First-principles data

tetragonal Se1 Si1 Th1(101) (I4/mmm, No. 139) (Si termination above Se) was studied in DFT (r2SCAN), where its E_vac − E_F equals 4.92 eV.
Within DD-RSH-CAM, the C_S defect in 2H-tungsten(IV) sulfide (remark: further charges may be stable) is found to have an emission FWHM at 300 K for electron capture in charge state 0 of 0.19 eV.
Within r2SCAN with HSE06 band edges, the Hᵢ defect in triclinic aluminium orthovanadate (AlVO₄) (P1̄, No. 2) is found to have a photoluminescence linewidth at 300 K for recombination of a valence-band hole with the defect in charge state 0 of 0.73 eV.
Within r2SCAN+U, rhombohedral Cr1 O6 Sc1 Sr3(101̄1) (R3̄c, No. 167) (a half layer of Cr termination above O) is found to have a change in distance of the outermost Cr atoms from the slab midplane on relaxation of -0.09 Å.